## CH3C(CH3)N* on Cu(111)
rev-vdW-DF2 results
shortest N–Cu bond length between adsorbate and surface: 1.94 angstrom
intra-adsorbate C–C bond length: 1.50 angstrom
d_C–N of the adsorbed species: 1.29 angstrom